DFT results

| Compound | Case | Functional | Remark | Binding energy of F relative to interstitial F at 4.8 Å into the amorphous SiO$_{2}$, positive for bound, E$_{F}$ at the a-La$_{2}$O$_{3}$ CBM [eV] |
|---|---|---|---|---|
| O-deficient site (V_O) with added F close to the a-La$_{2}$O$_{3}$/a-SiO$_{2}$ interface | 0.3 Å into the a-SiO$_{2}$ from interface 1 | HSE06 | one site in one model; includes a wider rearrangement of the stack; its depth differs with its charge; not checked against measurements | 0.91 |